formula; symmetry; system; theory; remark; total spin moment per cell [μ_B]; largest single-site spin moment (m_max) [μ_B]
titanium trisulphide (TiS3); P21/m; Be at the S position (site 3 of 3), 1 in every 24 substituted; rVV10; doubtful: the moment doesn't fit the electron count, so bands are partly filled on this k-mesh; 0.806; 0.243